First-principles data

* ordered GeSe0.75S0.25 (P-1), O_S center, alloy with an ordered atomic arrangement: HSE d_min(O–Ge), q = 0 1.99 Å, off-centre displacement of the O atom at charge 0 0.52 Å